First-principles data

rev-vdW-DF2 run on CCCCC(ads) → CCC(ads) + C2(ads) on η2-phase CuAl(001), Al/Cu-terminated, Miller indices referred to axes b < c < a (remark: this method missed its lab check; the barrier may be far too high, as the path may not begin at the reactant's lowest pose) finished: energy barrier for the surface reaction from the adsorbed initial state = 1.74 eV
DFT (PBEsol) run on a 4-atom Re cluster on monolayer h-BN, lowest form found, unreacted with the surface (remark: the same calculation in r2SCAN+rVV10 missed its lab check; the flat form isn't level) finished: island binding energy per atom with respect to well-separated adatoms (> 0 if bound) = 4.08 eV, E_detach (one atom to an isolated adatom) = 5.83 eV, ΔE per atom relative to bulk metal = 4.61 eV, average energy per atom needed to remove all atoms of the cluster from the surface to vacuum as free atoms = 4.18 eV, splitting energy into 2-atom + 2-atom adsorbed clusters = 5.15 eV
LAK on r2SCAN geometries run on InGaZnO4 (amorphous, low density, 5.24 g/cm³), Ga atom (bonded to 4 O; 4.00 Å from the defect) at an O vacancy (charge +2; the missing O was bonded to 1 In, 1 Ga and 1 Zn; nearest metals Zn at 1.8 Å, In at 2.3 Å, Ga at 2.5 Å, Ga at 3.5 Å and In at 4.0 Å) (remark: such values missed their lab check; a learned potential made the glass; includes a lasting rearrangement of the glass) finished: NQCC C_Q for Ga-71 = 24.9 MHz
r2SCAN+rVV10 run on hydroxylated α-cristobalite SiO2(101) (single silanols, 4.9 OH/nm²), reaction O-SiH3* + H2Se → O-SiH2(SeH)* + H2 (co-reactant's ligand exchange; following O-H* + SiH3(NiPr2) → O-SiH3* + HNiPr2; the grafted Si is bonded to one O of the surface), calculated in a cell of 1.63 square nanometers (remark: charges from the smooth valence density) finished: Bader charge Q_B (reacting Si, TS) = 2.75 e, Bader charge Q_B (reacting Se, TS) = -0.39 e
harmonic transition-state theory on RPBE//rev-vdW-DF2 run on loss of one H atom from adsorbed HCOOH to the Mo(321) surface, leaving COOH* and H*, at a (CH3)3CN precoverage of 3.0 per nm², 1.67 nm² of surface per periodic cell (remark: the layer has a lower arrangement that the search missed; counts from the reactant's rearranged layer; the search may have missed a lower arrangement of the layer; any barrier to entering the layer is left out) finished: base-10 logarithm of the reaction probability per incident gas molecule at 300 °C, if not blocked by the layer = -5.9
ωB97X-D3(BJ) run on gas-phase Ti(CH3)3Cl + Al(CH3)3 ligand-exchange product complex before dissociation into Ti(CH3)4 and Al(CH3)2Cl, singlet state finished: Al-Cl internuclear distance for the bond formed in going from reactants to products = 2.30 Å, Mayer bond order of the Al–Cl bond formed in the reaction = 0.55
r2SCAN ΔSCF on r2SCAN+rVV10 geometries run on Ru(0001) surface with a 1/4 ML p(2×2) oxygen adlayer in hcp hollow sites, O atom (in C13H17HfO; bonded to C and Hf) of reacted Hf(MeCp)2Me(OMe) (split into C13H17HfO (on O) and CH3 (on Ru)), adsorption density 0.57 nm⁻² (remark: its lab check passed, but had no case like this; other products may be lower) finished: O 1s binding energy (referenced to the Fermi level, calibrated to one measured line) = 530.95 eV
DFT (r2SCAN) run on cubic Ta (Im-3m), Zn_i migration (remark: this method missed its lab check) finished: energy of the highest transition state relative to the substitutional impurity = 3.63 eV
HSE06-D3(BJ)//r2SCAN+rVV10 run on hydrogen-terminated germanium (111) with one Ge-H bond per top-layer atom, etch step (*Ge)GeH(OH)2 + HF(g) → *GeH + GeHF(OH)2(g) (HF breaking the last Ge-Ge back bond), computational cell spanning 1.25 nm² in the surface plane (remark: its k-points omit Γ, so the gap may be too wide) finished: lowest unoccupied eigenvalue of the reacted slab, referenced to the vacuum level, with no gas-phase products present = -3.05 eV
LDA on r2SCAN+rVV10 geometries run on substrate-free Hf0.5Zr0.5O2 film 6 cation layers thick, cut parallel to the (100) plane of the antipolar Pbca crystal, indexed with a = 10.0 Å, b = 5.2 Å, c = 5.1 Å, alternating Hf/Zr layers, no adsorbates (remark: not checked against measurements; it may have no barrier to the lower form; only metastable) finished: surface energy per unit area (mean of both faces) = 2.05 J/m², excess energy over the monoclinic bulk crystal (space group P21/c) = 592.8 meV per cation, absolute vacuum-level difference between the two surfaces = 0.00 eV
harmonic transition-state theory on rev-vdW-DF2 run on the reaction O3* → O2* + O* on Ir(111) precovered with 1.9 acac per nm², 1.61 nm² cell, acac: acetylacetonate (remark: this method missed its lab check on clean surfaces' barriers; an adsorbed state may be short-lived; no saddle was found on the path) finished: log₁₀(k_−1/s⁻¹), reverse step, per site with θ = 1 for each reacting adsorbate, T = 300 °C = -6.0
r2SCAN+rVV10 run on (NH2 + H)/Si(100)-(2×1) with one pair on every dimer and all pairs oriented alike along the row, band of the Hf-N stretch of NH bonded to Hf and Si (one mode per cell) at the reacting site after the step N-H* + Hf(NEtMe)4 → N-Hf(NEtMe)3* + HNEtMe, cell covering 1.2 square nanometres (remark: the product may have lower forms) finished: average bond length for the stretching mode = 2.116 Å, Cartesian IFC between the bonded atoms in the bond direction = 10.7 eV/Å²
LAK on r2SCAN geometries run on amorphous 3:1:1 indium-gallium-zinc oxide, O atom (bonded to 2 In and 1 Zn; 3.80 Å from the defect) at an O vacancy (charge 0; the missing O was bonded to 3 In and 1 Zn; nearest metals In at 1.8 Å, In at 2.1 Å, Zn at 2.4 Å, In at 2.4 Å and Ga at 2.9 Å) (remark: such values missed their lab check; a learned potential made the glass) finished: ¹⁷O quadrupole coupling C_Q (eQV_zz/h) = 4.87 MHz
rev-vdW-DF2 run on hydroxyl-covered (0001) face of alpha-Al2O3 with 15.3 bridged OH groups/nm², band of the twist of CH2 bonded to C and Ru (mixed with the rock of CH3 bonded to C; rock of CH2 bonded to C and Ru; one mode per cell) at the reacting site after the step Ru(dmbd)(CO)3 → Ru(dmbd)(CO)2* + CO (dmbd = 2,3-dimethylbutadiene), cell covering 1.4 square nanometres (remark: not checked against measurements; the product may have lower forms) finished: per-cell infrared absorption intensity for light polarized normal to the surface = 1.5 km/mol
DFT (LDA) run on Ge- and Ti-codoped o-ZrO2 (Pca2₁), Ge at 3.12% and Ti at 3.12% of the cation sublattice, zero pressure, single Zr30GeTiO64 SQS realization, uniform (no nucleation or domain walls) switching via Pbcm with through-plane O displacement past the cations (remark: the same calculation in r2SCAN+rVV10 missed its lab check; real films switch at far lower fields) finished: forward-switching intrinsic E_c, from the steepest gradient of the energy–polarization path = 14.9 MV/cm, intrinsic coercive field from max. dE/dP along the path, backward switching = 14.8 MV/cm
RPBE on r2SCAN geometries run on Sn atom inserted into amorphous Ta40W35Si25, geometry-optimized from the largest cavities, site average (remark: the same calculation in r2SCAN missed its lab check; a learned potential made the glass; an estimate, as the glass settled further at some sites; single hops understate the barrier to diffusion) finished: saddle-point solution energy of the lowest-barrier hop vs. bulk Sn = 3.66 eV
ωB97M-V/C-PCM//B3LYP-D4 run on aqueous SiH2(OH)-SnH3 + F⁻ reaction (Si–Sn cleavage, SiGeSn cluster model), microsolvated by 3 extra waters, 1 mol/L etchant, associative route (remark: this method missed its lab check; rough, as its top isn't a saddle) finished: Gibbs energy of activation at 25 °C taken as the largest increase from the reactants or any preceding minimum = 28.9 kJ mol⁻¹, log10 k (Eyring, per bond, k in s⁻¹, 25 °C, 1 M etchant) = 7.7
hybrid DFT (HSE06) run on N substituting for O, with H added, near the a-Al2O3/a-InGaZn4O7 interface, at a depth of 6.4 Å in amorphous InGaZn4O7 from interface 1 (remark: one site in one model; a nearby site is lower; a lower state of another sort isn't counted; includes a wider rearrangement of the stack; an unsure charge correction; not checked against measurements) finished: detachment energy of hydrogen as a free atom when the Fermi level lies at the valence band edge of amorphous InGaZn4O7 = 4.85 eV
PBEsol ΔSCF on r2SCAN+rVV10 geometries run on adsorbate-free Co(0001), C atom (bonded to H, 2 C and Mo; C-C 1.45 to 1.46 Å, C-Mo 2.23 Å) of intact adsorbed Mo(C6H6)2, adsorption density 1.19 nm⁻² (remark: its lab check passed, but had no case like this; partly dissociated, with a bond stretched by over 18%) finished: C 1s binding energy (referenced to the Fermi level, calibrated to one measured line) = 283.89 eV
DFT (r2SCAN) run on polar orthorhombic (Pca21) Hf0.5Zr0.5O2 with Ce on 12.5% of the cation sites, clamped to the polar phase's (111) plane at +2% biaxial strain, in its own lowest orientation, one quasi-random Hf14Zr14Ce4O64 cell (remark: not checked against measurements) finished: film energy relative to the polar orthorhombic phase (Pca2_1) film = 0.0 meV per formula unit
HSE06 on r2SCAN geometries run on Ga2O3 with an amorphous structure, Ga atom (bonded to 5 O; to 6 O without the defect; 2.27 Å from the defect) at interstitial H (charge -1; as a hydroxyl; nearest metals Ga at 2.3 Å, Ga at 2.3 Å, Ga at 2.4 Å, Ga at 2.5 Å and Ga at 2.9 Å) (remark: such values missed their lab check; a learned potential made the glass; metals trap two of the electrons; includes a lasting rearrangement of the glass) finished: NQCC C_Q for Ga-71 = 18.9 MHz
HISS run on hexagonal La2O3, substitutional carbon on the oxygen site (C_O), M_tot = 1 μ_B at q = +3, M_tot = 2 μ_B at q = +2, metastable state at q = +3 (remark: one charge is never the lowest (negative U); this method missed its lab check) finished: (+3/+2) charge transition level above the VBM = 2.43 eV, (+3/+2) charge transition level below the CBM = 3.46 eV
rev-vdW-DF2 run on the reaction AlH3(N(CH3)3)* → AlH3* + N(CH3)3* on Al-terminated θ-CuAl2(001) precovered with 2.2 hfac per nm², 1.83 nm² cell, hfac: hexafluoroacetylacetonate (remark: this method missed its lab check on clean surfaces' barriers; the surface itself rearranges; the layer rearranges into a lower form than its reference; the layer has a lower arrangement that the search missed; counts from the reactant's rearranged layer; the search may have missed a lower arrangement of the layer; no saddle, and the path may rise further) finished: energy of the highest point on the proposed path relative to the adsorbed reactant = 0.94 eV
hybrid DFT (HSE06) run on CuAu-I ordered InGaAs2 (P-4m2), Rh on Ga's site, net spin 1 μB at charge +1 and 2 μB at charge 0 (remark: the spin is unsure) finished: ΔQ (+1/0) = 2.81 amu^½ Å, largest shift in atomic position between the relaxed +1 and 0 charge states = 0.12 Å